Computed values

unsupported (011) nanosheet comprising 8 cationic layers of orthorhombic Pca21-ZrO2, Ps along c, 1 × (Cl⁻ on the + face, H⁺ on the − face) adsorbed per cell of area 38 Å² by r2SCAN+rVV10 (remark: not checked against measurements; sensitive to the arrangement of H; the k-mesh can miss a band edge) → electron affinity χ of the positively poled surface, referenced to the bulk conduction band minimum 4.36 eV, electron affinity (EA) based on the bulk conduction band edge, on the face with negative polarisation charge 1.73 eV
amorphous In-Ga-Zn-O (In:Ga:Zn = 1:3:2), In atom (bonded to 5 O at 2.07 to 2.29 Å), defect-free, melt-quenched sample 5 by r2SCAN (remark: such values missed their lab check, which had only other elements; a learned potential made the glass) → quadrupole coupling constant C_Q of ¹¹⁵In 101 MHz, asymmetry parameter of the nuclear quadrupole interaction 0.62
InGaZnO4 [P2/m], Mn_Ga, Ga and Zn ordered in rows, charge +2, spin 1, about Cs symmetry, nucleus: Zn with 4 O at 1.95 to 2.12 Å, 3.38 Å from the atom with the most spin, mean of 2 alike by r2SCAN on HSE06 geometries → ⁶⁷Zn electric quadrupole coupling e²qQ/h 27.6 MHz, site spin magnetisation (Voronoi-cell integration) -0.004 electrons
sinoite (Si2N2O), Fe_Si, charge -1, spin 5/2, about C1 symmetry, nucleus: N with 2 Si at 1.67 to 1.68 Å and 1 Fe at 1.89 Å, 1.89 Å from the atom with the most spin by r2SCAN on HSE06 geometries (remark: the sign means little, as η is near 1) → CQ(¹⁴N) -1.01 MHz
SiH(SiH3)2-SiH3 + 2 HF (aqueous Si–Si cleavage, Si cluster model), 3 extra explicit H2O, [preassociated etchant] = 1 M, associative mechanism by LC-ωPBE-D3(BJ)/SMD//B3LYP-D4 (remark: this method missed its lab check) → Gibbs energy of activation at 25 °C taken as the largest increase from the reactants or any preceding minimum 148.6 kJ/mol, common logarithm of the transition-state theory (TST) rate per bond per second with 1 molar pre-associated etchant at 25 °C -13.2
clean monoclinic HfO2(001), ordered monolayer of the phosphonic acid C11H25O4P (R-PO(OH)2 → RPO3H* + H*, R = 11-hydroxyundecyl, H* on a surface anion) by optB88-vdW on rev-vdW-DF2 geometries (remark: not checked against measurements; a small difference, which magnifies errors; at one density or more, includes a rearrangement of the surface; at one density or more, protons moved, so the layer isn't quite the equation's product) → ΔE per added molecule (2.53 → 3.79 molecules/nm², ΔE < 0 favorable) -4.6 eV
amorphous In-Ga-Zn-O (In:Ga:Zn = 2:2:1), In atom (bonded to 6 O; to 5 O without the defect; 3.72 Å from the defect) at interstitial H (charge -1; as H on metal; nearest metals In at 1.7 Å, Ga at 2.5 Å, Ga at 2.6 Å, Ga at 3.3 Å and Ga at 3.3 Å) by r2SCAN (remark: such values missed their lab check, which had only other elements; a learned potential made the glass; the structure isn't a minimum in HSE06; usually not the lowest form at this charge) → quadrupole coupling constant C_Q of ¹¹⁵In 118 MHz, asymmetry parameter of the nuclear quadrupole interaction 0.81
clean Si(001)-(2×1) surface, εxx = εyy = +3.0%, reaction Sn (second layer) + Si (top layer) → Sn (top layer) + Si (second layer) (direct exchange between the top two layers; the two bonded atoms swap places directly, with no adatom or vacancy to help), in-plane supercell area 2.51 nm² by r2SCAN+rVV10 (remark: not checked against measurements) → energy of the products relative to the reactants -0.46 eV, reaction energy to the product at the most stable site found -0.55 eV
the gas-phase reaction TeEt2 → TeHEt + C2H4 by ωB97M(2)//PBE0-D3(BJ) (remark: not checked against measurements) → HTS − H_reactants at 298 K, single step 255.2 kJ/mol
NH3* dissociation to NH2* + H* on NH/Mo(110) with 12.5 NH species/nm², slab cell with a surface area of 1.12 nm² by harmonic transition-state theory on r2SCAN+rVV10//rev-vdW-DF2 (remark: the same calculation in rev-vdW-DF2 missed its lab check on clean surfaces' barriers) → log₁₀ of the forward rate constant kf (s⁻¹) at 200 °C 3.5, log₁₀ of the forward rate constant kf (s⁻¹) at 300 °C 5.2, log₁₀ of the forward rate constant kf (s⁻¹) at 400 °C 6.3, lg(k_rev/s⁻¹) at 300 °C, site-normalised, unit coverages 0.6, common logarithm of the reaction probability per surface collision from the gas phase at 300 °C, layer blocking not included -5.7
MoCl4(ads) → MoCl3(ads) + Cl(ads) on Si-terminated Mo3Si(110) by rev-vdW-DF2 (remark: this method missed its lab check; it probably has a faster way to split) → activation energy from the adsorbed reactant 0.12 eV, saddle-point energy with respect to the gaseous reactant -3.16 eV
H-terminated Si(110), reaction PH3(g) + H* → PH2* + H2(g) (exchange with a surface group; the two bonds swap partners) at a surface Si atom, in-plane supercell area 1.25 nm² by transition-state theory on ωB97M-V//r2SCAN+rVV10 (remark: not checked against measurements) → log10 r (r in s⁻¹ per free site), from the gas phase at 1 Torr and 400 °C -15.1, log10 r (r in s⁻¹ per free site), from the gas phase at 1 Torr and 600 °C -10.9, log10 r (r in s⁻¹ per free site), from the gas phase at 1 Torr and 800 °C -8.2, log10 r (r in s⁻¹ per free site), from the gas phase at 1 Torr and 1000 °C -6.3